DFT results

DFT-r2SCAN predicts that an O atom (bonded to 1 In, 2 Ga and 1 Zn; 2.98 Å from the defect) at an O vacancy holding one H (charge -1; as H on metal; the missing O was bonded to 2 Ga and 1 Zn; nearest metals Ga at 1.6 Å, Zn at 1.6 Å, Ga at 1.9 Å, Zn at 3.6 Å and Ga at 3.8 Å) in InGaZnO4 with an amorphous structure (remark: not checked against measurements; a learned potential made the glass; metals trap two of the electrons, and in HSE06 such forms are almost never as stable as charge +1; includes a lasting rearrangement of the glass; without the cell's charged background, about 0.2 eV higher per unit of positive charge; with the core hole its sign may differ) has an O 1s binding energy shift in the initial-state approximation, relative to the O mean in the pristine film of 0.28 eV and an initial-state oxygen 1s core-electron binding energy minus that of the same atom without the defect of -0.24 eV.